Computed values

r2SCAN+U predicts that Sr<sub>3</sub>NbV<sub>2</sub>O<sub>9</sub> in P2, #3 has an elastic modulus c<sub>11</sub> of 314 GPa, an elastic modulus c<sub>12</sub> of 105 GPa, an elastic modulus c<sub>13</sub> of 104 GPa, an elastic modulus c<sub>22</sub> of 307 GPa, an elastic modulus c<sub>23</sub> of 102 GPa and an elastic modulus c<sub>33</sub> of 317 GPa.
r²SCAN gives Ti<sub>4</sub>AlSb in C2/m, #12 an elastic modulus c<sub>44</sub> of 93.1 GPa, an elastic modulus c<sub>55</sub> of 70.6 GPa, an elastic modulus c<sub>66</sub> of 106 GPa, an elastic modulus c<sub>15</sub> of -2.4 GPa, an elastic modulus c<sub>25</sub> of -7.7 GPa and an elastic modulus c<sub>35</sub> of 13.5 GPa.
r2SCAN+rVV10 predicts that Cs4SnO4 in P21/c has an elastic modulus c<sub>11</sub> of 51.1 GPa, an elastic modulus c<sub>12</sub> of 24.6 GPa, an elastic modulus c<sub>13</sub> of 26.4 GPa, an elastic modulus c<sub>22</sub> of 41.8 GPa, an elastic modulus c<sub>23</sub> of 13.3 GPa and an elastic modulus c<sub>33</sub> of 44.2 GPa.
r2SCAN+rVV10 gives GeSe<sub>2</sub> (germanium diselenide) in Ibam, #72 (remark: elastically unstable) an elastic modulus c<sub>44</sub> of 3.1 GPa, an elastic modulus c<sub>55</sub> of -0.9 GPa and an elastic modulus c<sub>66</sub> of 12.4 GPa.
r2SCAN+rVV10 gives Rb<sub>2</sub>CdCl<sub>4</sub> (rubidium tetrachlorocadmate) in I4/mmm, #139 an elastic modulus c<sub>11</sub> of 48.9 GPa, an elastic modulus c<sub>12</sub> of 9.7 GPa, an elastic modulus c<sub>13</sub> of 15.4 GPa, an elastic modulus c<sub>33</sub> of 47.5 GPa, an elastic modulus c<sub>44</sub> of 5.3 GPa and an elastic modulus c<sub>66</sub> of 8.4 GPa.
r2SCAN+rVV10 gives SiS<sub>2</sub> (silicon disulfide) in P2<sub>1</sub>/c, #14 an elastic modulus c<sub>44</sub> of 19.6 GPa, an elastic modulus c<sub>55</sub> of 3.9 GPa, an elastic modulus c<sub>66</sub> of 10.5 GPa, an elastic modulus c<sub>15</sub> of 2.5 GPa, an elastic modulus c<sub>25</sub> of -1.6 GPa and an elastic modulus c<sub>35</sub> of -6.6 GPa.
r²SCAN gives SrAgF<sub>6</sub> in P-1, #2 an elastic modulus c<sub>11</sub> of 99.1 GPa, an elastic modulus c<sub>12</sub> of 29.5 GPa, an elastic modulus c<sub>13</sub> of 41.8 GPa, an elastic modulus c<sub>22</sub> of 66.1 GPa, an elastic modulus c<sub>23</sub> of 43.7 GPa and an elastic modulus c<sub>33</sub> of 71.4 GPa.
r2SCAN+rVV10 gives C14H21NO in P21 an elastic modulus c<sub>11</sub> of 21.6 GPa, an elastic modulus c<sub>12</sub> of 11.2 GPa, an elastic modulus c<sub>13</sub> of 5.1 GPa, an elastic modulus c<sub>22</sub> of 15.4 GPa, an elastic modulus c<sub>23</sub> of 9.5 GPa and an elastic modulus c<sub>33</sub> of 19.0 GPa.
r²SCAN gives NaAg(NO2)2 in Fdd2 an elastic modulus c<sub>44</sub> of 10.3 GPa, an elastic modulus c<sub>55</sub> of 4.3 GPa and an elastic modulus c<sub>66</sub> of 12.5 GPa.
r²SCAN predicts that BaMg2Ga in Cmcm has an elastic modulus c<sub>44</sub> of 14.5 GPa, an elastic modulus c<sub>55</sub> of 36.5 GPa and an elastic modulus c<sub>66</sub> of 20.6 GPa.
r²SCAN gives YMgPd in P-62m, #189 an elastic modulus c<sub>11</sub> of 98.1 GPa, an elastic modulus c<sub>12</sub> of 62.2 GPa, an elastic modulus c<sub>13</sub> of 67.5 GPa, an elastic modulus c<sub>33</sub> of 92.4 GPa and an elastic modulus c<sub>44</sub> of 22.2 GPa.
r²SCAN predicts that SrPd<sub>2</sub>As<sub>2</sub> in I4/mmm, #139 has an elastic modulus c<sub>11</sub> of 152 GPa, an elastic modulus c<sub>12</sub> of 57.3 GPa, an elastic modulus c<sub>13</sub> of 47.2 GPa, an elastic modulus c<sub>33</sub> of 117 GPa, an elastic modulus c<sub>44</sub> of 18.5 GPa and an elastic modulus c<sub>66</sub> of 11.2 GPa.